DFT results

scalar-relativistic r²SCAN run on isolated Rb⁰–Pb⁰ atom pair, lowest state found, positive when the dipole vector (− to +) points toward Pb finished: dipole moment at R = 0.8 Å = -4.88 D, dipole moment at R = 0.9 Å = -4.70 D, dipole moment at R = 1 Å = -4.89 D, dipole moment at R = 1.1 Å = -5.31 D, dipole moment at R = 1.2 Å = -5.82 D, dipole moment at R = 1.3 Å = -6.28 D
DFT (r2SCAN) run on an O vacancy in a stack of amorphous SiO2 between W(110) electrodes with 1.8 more O per nm², 3.9 Å from the electrode's outer plane at interface 1, in the amorphous SiO2, at a site bonded to 2 Si, 8.8×10¹³ per cm² (remark: one site in one model; not checked against measurements) finished: formation energy with E_F at the electrode Fermi level, relative to O2 molecules = 4.93 eV, oxygen scavenging energy of this site, with the O ending as an interstitial in the electrode interior (negative = favorable) = 5.34 eV, energy to move O from this site to the nearer interface (negative if favorable) = 0.69 eV
DFT (r2SCAN) run on wurtzite GaN with 58.3% Sc on the cation sublattice, stress-free, single Sc28Ga20N48 special quasirandom structure, collective polarization reversal through the hexagonal-BN-like intermediate finished: P_s = ΔP/2 along the c axis = 84.4 μC cm⁻²
transition-state theory on rev-vdW-DF2//r²SCAN+rVV10 run on bare Cu(111) slab, reaction MoCl5 → MoCl4* + Cl* at a full inhibitor layer of butylphosphonic acid (bound by BuPO3H2 → PC4H10O3* + ½ H2; 5.4 per nm²), 1.48 nm² surface unit cell, gas-phase pressure of 10 Pa (remark: not checked against measurements; a higher saddle may lie on the way; a lower path may exist; from a constrained structure, not a true saddle; the adsorbed precursor is ionized, so this holds only at about one per cell; the inhibitors move aside, over an unknown barrier; the product can fall back, so it assumes a further step that takes 1 s; the top may be a constrained point on the way into the layer; with estimated vibrations) finished: lg(r_net / s⁻¹) per site, competing pathways excluded, T = 250 °C = -29.8, lg(r_net / s⁻¹) per site, competing pathways excluded, T = 400 °C = -26.2, lg(r_net / s⁻¹) per site, competing pathways excluded, T = 550 °C = -23.8
RPBE run on Cd3In (space group Pm-3m) (remark: the lattice has imaginary phonons at 295 K in one or more functionals) finished: lattice parameter a = 4.680 Å
r²SCAN+rVV10 run on otherwise clean 2×1 surface of fully strained Si0.75Ge0.25(001) on Si, in-plane strain −1.0%, reaction H* + H* → H2(g) (recombinative desorption) at neighbouring atoms of two dimers in one row (Si-H and Ge-H), in-plane supercell area 2.36 nm² (remark: one random arrangement of the alloy) finished: zero-point energy correction to the activation energy = -0.12 eV, ZPE correction to the reaction energy, with separated products as the final state = -0.15 eV
LAK on r²SCAN geometries run on amorphous phase of In-Ga-Zn-O with 3:1:1 cation stoichiometry, In atom (bonded to 6 O; 3.89 Å from the defect) at interstitial H (charge +1; as a hydroxyl; nearest metals In at 2.6 Å, In at 2.6 Å, In at 3.0 Å, Ga at 3.2 Å and In at 3.8 Å) (remark: such values missed their lab check, which had only other elements; a learned potential made the glass) finished: C_Q (e²qQ/h) of ¹¹⁵In = -239 MHz
DFT (r2SCAN) run on single interstitial Bi atom in a-Al2O3, defect charge 0, energetically preferred site of each cell, arithmetic mean over cells (remark: a learned potential made the glass) finished: electrons lost by Bi according to Bader charge analysis = 0.06 e, total spin magnetic moment = 1 μ_B
ωB97M-V/SMD//B3LYP-D4 run on second transition state in the aqueous cleavage of the Si-O bond of Si(OH)2F-OSiH3 (a cluster model of SiO2) by water (helped by H2PO4⁻), 3 further explicit waters, etchant at 1 mol/L, associative path; at this point: H transfer finished: Si-O Wiberg bond order (bond to the leaving group) = 0.68, intrinsic atomic orbital (IAO) charge on the Si center = 1.91 e, IAO partial charge of the leaving oxygen atom = -1.02 e
DFT (r2SCAN) run on hexagonal tantalum(III) nitride (space group P-6m2), free-standing 0.73 nm diameter [10-10] nanowire, 20 atoms per unit cell, composition Ta10N10 (remark: not checked against measurements; magnetic here, unlike the bulk, perhaps spuriously) finished: E − E_bulk per atom at 0 K = 1.234 eV per atom, excess energy normalized by the nominal surface area at 0 K = 3.37 J/m^2
transition-state theory on HSE06-D3(BJ)//r²SCAN+rVV10 run on a-SiO2 slab with 4.1 surface OH per nm², reaction Ru(dmbd)(CO)3 → Ru(dmbd)(CO)2* + CO (Ru(dmbd)(CO)3 = tricarbonyl(2,3-dimethylbutadiene)ruthenium) at a full inhibitor layer of (dimethylamino)trimethylsilane (bound by SiMe3(NMe2) + H* → SiC3H9* + C2H7N; 2.8 per nm²), less one molecule per cell,, 1.45 nm² surface unit cell, gas-phase pressure of 10 Pa (remark: not checked against measurements; from a constrained structure, not a true saddle; one patch of a glass that a learned potential made; the constraint may raise the top; the slab has a lower form; the true top may be higher; with estimated vibrations) finished: log10 of the rate constant from the adsorbed state in s⁻¹ at 250 °C = -16.5
HSE06 (relaxed in HSE06) run on one F atom replacing one O atom in amorphous In-Ga-Zn oxide (In:Ga:Zn atomic ratio 2:1:1), O site with Ga–O = 1.79 Å, Zn–O = 1.93 Å and In–O = 2.08 Å before defect formation (remark: a learned potential made the glass; not checked against measurements; one site in one model) finished: energy of the oxygen vacancy filling reaction with half a molecule of F2 (defect charge 0 unfilled and +1 filled, Fermi level at the conduction band minimum, negative if favoured) = -4.59 eV, energy of the oxygen vacancy filling reaction with half a molecule of F2 (defect charge +2 unfilled and +1 filled, Fermi level at the conduction band minimum, negative if favoured) = -4.92 eV